First-principles data

Compound & Space group & observed & Theory & Result \\
\hline
rhombohedral lithium vanadium fluoride (Li$_2$V$_5$F$_{12}$) & R$\bar{3}$, no. 148 & - & r2SCAN+rVV10 & crystal density 3.76 g/cm^3; energy above the convex hull of competing phases 93 meV/atom; cohesive energy 5.02 eV/atom \\
orthorhombic cobalt oxide hydroxide & P2$_1$2$_1$2$_1$, no. 19 & CoO2H (NaHF2 type, R-3m): density 4.92 g/cm³ (X-ray density, X-ray powder diffraction) & r2SCAN+rVV10 & crystal density 5.67 g/cm^3; energy above the convex hull of competing phases -21 meV/atom; cohesive energy 4.54 eV/atom \\
perovskite CaRhO$_3$ & Pnma, no. 62 & - & DFT (r2SCAN) & crystal density 5.63 g/cm^3; energy above the convex hull of competing phases 25 meV/atom; cohesive energy 5.10 eV/atom; DOS at E$_F$ 0.35 per eV per atom \\
orthorhombic sodium copper tin sulfide (NaCuSnS$_3$) & Cmcm, no. 63 & - & r2SCAN+rVV10 & crystal density 4.25 g/cm^3; energy above the convex hull of competing phases 105 meV/atom; cohesive energy 3.64 eV/atom \\
rhombohedral (POBr$_3$)(P$_4$O$_9$) & R3m, no. 160 & - & r2SCAN+D4 & crystal density 2.77 g/cm^3 \\
monoclinic sodium metaborate & P2$_1$/c, no. 14 & NaBO2 (R-3c): density 2.46 g/cm³ (298 K) & DFT (r2SCAN) & crystal density 2.13 g/cm^3; energy above the convex hull of competing phases 43 meV/atom; cohesive energy 5.63 eV/atom \\
hexagonal hafnium ruthenium silicide (HfRuSi) & P$\bar{6}$2m, no. 189 & - & DFT (PBE) & crystal density 10.81 g/cm^3; energy above the convex hull of competing phases 10 meV/atom; cohesive energy 6.83 eV/atom; DOS at E$_F$ 0.42 per eV per atom \\
monoclinic PNH$_3$F & P2$_1$/c, no. 14 & - & r2SCAN+D4 & crystal density 1.71 g/cm^3 \\
tetragonal terbium chromium silicide (TbCr$_2$Si$_2$) & I4/mmm, no. 139 & - & DFT (r2SCAN) & crystal density 6.23 g/cm^3; energy above the convex hull of competing phases -95 meV/atom; DOS at E$_F$ 0.42 per eV per atom \\
orthorhombic TbRhZn intermetallic & Pnma, no. 62 & - & DFT (PBE) & crystal density 9.46 g/cm^3; energy above the convex hull of competing phases -106 meV/atom; DOS at E$_F$ 0.47 per eV per atom \\
trigonal copper nickel oxide (CuNiO$_2$) & P3$_1$21, no. 152 & - & DFT (r2SCAN) & crystal density 6.84 g/cm^3; energy above the convex hull of competing phases 47 meV/atom; cohesive energy 4.47 eV/atom \\
hexagonal GdGaAl intermetallic & P$\bar{6}$m2, no. 187 & - & DFT (r2SCAN) & crystal density 6.45 g/cm^3; energy above the convex hull of competing phases 28 meV/atom; cohesive energy 4.11 eV/atom; DOS at E$_F$ 0.41 per eV per atom \\
orthorhombic manganese iron arsenide (MnFe$_2$As$_3$) & Cmc2$_1$, no. 36 & - & DFT (r2SCAN) & crystal density 7.22 g/cm^3; energy above the convex hull of competing phases 53 meV/atom; cohesive energy 3.69 eV/atom; DOS at E$_F$ 0.41 per eV per atom \\
KCdSn & P63/mmc & - & DFT (LDA) & crystal density 5.63 g/cm^3; DOS at E$_F$ 0.33 per eV per atom \\
monoclinic C$_2$N$_3$Br$_3$ & P2$_1$, no. 4 & - & r2SCAN+D4 & crystal density 3.04 g/cm^3; energy above the convex hull of competing phases 350 meV/atom \\
cubic barium cobalt tin oxide (BaCo$_4$SnO$_7$) & F$\bar{4}$3m, no. 216 & - & r2SCAN+U & crystal density 5.95 g/cm^3; energy above the convex hull of competing phases 16 meV/atom \\
perovskite rubidium copper trifluoride & I4/mcm, no. 140 & - & DFT (r2SCAN) & crystal density 4.81 g/cm^3; energy above the convex hull of competing phases -47 meV/atom; cohesive energy 3.84 eV/atom \\
orthorhombic potassium vanadium molybdenum oxide (KVMoO$_6$) & Pnma, no. 62 & - & DFT (r2SCAN) & crystal density 3.71 g/cm^3; energy above the convex hull of competing phases 8 meV/atom; cohesive energy 5.48 eV/atom \\
monoclinic La$_3$CO$_2$I$_3$ & C2/m, no. 12 & - & r2SCAN+rVV10 & crystal density 5.72 g/cm^3; cohesive energy 5.77 eV/atom; DOS at E$_F$ 0.096 per eV per atom \\
orthorhombic SrCu$_2$GeSe$_4$ & Ama2, no. 40 & density 5.279 g/cm³ (orthorhombic, single crystal, from X-ray cell) & DFT (r2SCAN) & crystal density 5.25 g/cm^3; energy above the convex hull of competing phases 12 meV/atom; cohesive energy 3.76 eV/atom \\
cubic silver tungsten oxide & - & Ag2WO4 (high-temperature, Pnn2): density 7.88 g/cm³ & DFT (PBE) & crystal density 7.22 g/cm^3; energy above the convex hull of competing phases 38 meV/atom; cohesive energy 4.95 eV/atom \\
hexagonal yttrium germanide (YGe$_2$) & P6/mmm, no. 191 & - & DFT (r2SCAN) & crystal density 6.01 g/cm^3; cohesive energy 4.48 eV/atom; DOS at E$_F$ 0.437 per eV per atom \\
rhombohedral rubidium hexafluoroantimonate & R$\bar{3}$, no. 148 & - & r2SCAN+rVV10 & crystal density 4.35 g/cm^3; energy above the convex hull of competing phases -271 meV/atom; cohesive energy 3.95 eV/atom \\
cubic Ra$_2$AuBi intermetallic & Fm$\bar{3}$m, no. 225 & - & r2SCAN+rVV10 & crystal density 9.33 g/cm^3; energy above the convex hull of competing phases 1 meV/atom; cohesive energy 3.35 eV/atom \\